When As on the Si site at the (114)[1-10] symmetric tilt grain boundary in C11b WSi2 (Si-site substitution at the loosest site, GB area per solute 0.82 nm²) is calculated with r²SCAN (remark: not checked against measurements), the E_seg relative to a substitutional site in bulk WSi2 (negative if bound) is -0.66 eV.
When P substituting for Si at the coincidence interface of tetragonal WSi2(110) with Ti-terminated TiN(111) (substituting on the most open Si site, one solute atom per 0.71 nm², matched at 4:9 surface cells, rotated by 0.2°, TiN strained by 1.2% and 0.4%) is calculated with r²SCAN (remark: not checked against measurements; an idealized interface, with no sites tried inside the TiN), the E_seg relative to a substitutional site in bulk WSi2 (negative if bound) is -0.33 eV.